Q: What does r²SCAN give for Ce2Fe12P7 [P-6]?
A: The ΔE_f is -0.54 eV per atom.

Task: estimate the r²SCAN result for CsLiTiF6 [Pbcn].
Answer: Ti–F nearest-neighbor distance 1.84 angstrom, Li–F nearest-neighbor distance 1.88 angstrom and Cs–F nearest-neighbor distance 2.97 angstrom

Task: estimate the r2SCAN shifted to the HSE06 gap result for Cu2ZnSnSeS3 [P1].
Answer: index of refraction at 589 nm for light polarized 25° from the c-axis 3.26, refractive index at 589 nm in a direction 45° from the a axis 3.33 and 589 nm refractive index along an indicatrix axis inclined at 45° to b 3.38

Task: estimate the r2SCAN+rVV10 result for C24H38N4NiO4P2S4 [P-1].
Answer: effective mass of electrons at an angle of 2° to [11−1] 3.1 m_0 and effective mass of electrons at an angle of 24° to [1−10] 45 m_0

Q: What does r²SCAN give for Ni3Zn2Al8 [Cmmm]?
A: The EFG tensor eigenvalue V_zz for Zn is 2.19 ×10²¹ V/m², the EFG asymmetry parameter η at the Zn site is 0.03, the magnitude of C_Q(Zn) is 6.45 MHz and the position of the highest-frequency peak in the zinc NQR spectrum is 1.93 MHz.

Task: estimate the r²SCAN result for Mg2BiS [R-3m].
Answer: magnitude of C_Q(Bi) 504 MHz, position of the highest-frequency peak in the bismuth NQR spectrum 84.0 MHz, EFG tensor eigenvalue V_zz for S -1.06 ×10²¹ V/m², EFG asymmetry parameter η at the S site 0.00, magnitude of C_Q(S) 1.79 MHz and position of the highest-frequency peak in the sulfur NQR spectrum 0.893 MHz

Q: What does r²SCAN give for TaW2Mo8 [C2/m]?
A: The imaginary part of the dielectric constant due to interband transitions at 3 eV is 24 and the imaginary part of the dielectric constant due to interband transitions at 5 eV is 23.

Q: What does r²SCAN give for TaNi4Ag [F-43m]?
A: The imaginary part of the dielectric constant due to interband transitions at 3 eV is 19 and the imaginary part of the dielectric constant due to interband transitions at 5 eV is 8.3.

Task: estimate the r²SCAN result for RbCm2F8 [C2/m].
Answer: volume per atom 15.4 Å³/atom

Task: estimate the r²SCAN result for TaNbO5 [Cc].
Answer: mean Bader basin volume V_Bader of Ta 9.2 Å³, mean Bader basin volume V_Bader of Nb 9.9 Å³ and mean Bader basin volume V_Bader of O 14.4 Å³

Q: What does r²SCAN give for argyrodite-type Ag8SiS6 [Pna2_1]?
A: The K_0 is 50 GPa.

Task: estimate the r2SCAN+rVV10 result for Sr2Ag4SnBi3 [P-4m2].
Answer: absorption cross section per unit volume of a small sphere in water from 400 to 700 nm 16 μm²/μm³ and absorption cross section per unit volume of a small sphere in water from 700 to 1350 nm 8.6 μm²/μm³

Q: What does r²SCAN give for Sc6CrO12 [R-3]?
A: The energy above the convex hull is 89 meV/atom, the cohesive energy E_c is 6.58 eV per atom and the theoretical density is 4.10 g/cm³.

Q: What does r²SCAN give for BiZr2O2 [I4/mmm]?
A: The electron occupation of the 2p subshell per oxygen atom is 4.9 and the centre of gravity of the occupied O 2p states with respect to the Fermi energy is -6.62 eV.

Q: What does r²SCAN give for HfTi4Fe5 [P4/mmm]?
A: The avg. Bader charge (Hf) is 1.28 e, the avg. Bader charge (Ti) is 1.31 e and the avg. Bader charge (Fe) is -1.31 e.

Q: What does r2SCAN+U give for MnTaV2O8 [Cmmm]?
A: The electron effective mass along [001] is 1.2 m_0, the electron mass parallel to the a-axis is 3.0 m_0 and the electron mass parallel to the b-axis is 5.2 m_0.

Q: What does r²SCAN give for Ni4AlSi2 [P2_1/m]?
A: The L* is 74, the redness (a*) is 1, the CIE 1976 b* coordinate is 7 and the chroma C* is 7.

Task: estimate the r²SCAN result for ordered Ta1.5Nb1.5Ir [R32].
Answer: electron occupation of the 5d subshell per tantalum atom 3.9, centre of gravity of the occupied Ta 5d states with respect to the Fermi energy -2.57 eV, electron occupation of the 4d subshell per niobium atom 4.3, centre of gravity of the occupied Nb 4d states with respect to the Fermi energy -2.54 eV, electron occupation of the 5d subshell per iridium atom 7.8 and centre of gravity of the occupied Ir 5d states with respect to the Fermi energy -3.67 eV

Q: What does r2SCAN+rVV10 give for B2 SrTe?
A: The avg. Bader charge (Sr) is 1.47 e and the avg. Bader charge (Te) is -1.47 e.

Task: estimate the r2SCAN+U result for K2NaMnO4 [Fddd].
Answer: B/G ratio 1.86, longitudinal wave velocity 5.05 km s⁻¹, transverse acoustic velocity 2.83 km s⁻¹, average sound velocity 3.15 km s⁻¹, Debye temp. 375 K and minimum lattice thermal conductivity 0.96 W/(m K)

Q: What does r2SCAN shifted to the HSE06 gap give for KMg2ReN4 [Pmn2_1]?
A: The photon energy hν at the 1 per micron onset of direct absorption is 3.76 eV, the calculated absorption onset energy minus bandgap is 0.24 eV, the photon energy hν at the 10 per micron onset of direct absorption is 3.89 eV, the direct contribution to the absorption coefficient at 589 nm is 0.00 per μm and the ideal solar cell efficiency for a 0.5 μm thick absorber with direct absorption only is 0.3 %.

Task: estimate the r2SCAN+rVV10 result for C12H26Cl2N2O2 [P-1].
Answer: electron occupation of the 2p subshell per carbon atom 2.9, DOS-weighted average of E − E_VBM over occupied C 2p states -4.27 eV, electron occupation of the 1s subshell per hydrogen atom 0.6, DOS-weighted average of E − E_VBM over occupied H 1s states -4.82 eV, electron occupation of the 2p subshell per oxygen atom 4.8 and DOS-weighted average of E − E_VBM over occupied O 2p states -3.13 eV

Task: estimate the r²SCAN result for Ca2Ir2Ga [C2/c].
Answer: absorption cross section per unit volume of a small sphere in water from 400 to 700 nm 14 μm²/μm³ and absorption cross section per unit volume of a small sphere in water from 700 to 1350 nm 6.3 μm²/μm³

Q: What does r²SCAN give for MgMnPa2O8 [C2]?
A: The electron occupation of the 3d subshell per manganese atom is 4.8, the DOS-weighted average of E − E_VBM over occupied Mn 3d states is -3.02 eV, the electron occupation of the 6d subshell per protactinium atom is 1.5, the DOS-weighted average of E − E_VBM over occupied Pa 6d states is -3.49 eV, the electron occupation of the 5f subshell per protactinium atom is 1.4 and the DOS-weighted average of E − E_VBM over occupied Pa 5f states is -1.97 eV.